| Crystal | Space group | Functional | Result |
|---|---|---|---|
| Ti5CuSb3 | P63/mcm | r²SCAN | ρ_calc 7.05 g/cc; energy above the lowest-energy combination of other phases -33 meV atom⁻¹; cohesive energy 4.43 eV atom⁻¹; Fermi-level density of states 0.53 per eV per atom |
| Gd3YO6 | R-3, rhombohedral | r²SCAN | ρ_calc 7.00 g/cc; energy above the lowest-energy combination of other phases 15 meV atom⁻¹; cohesive energy 7.07 eV atom⁻¹ |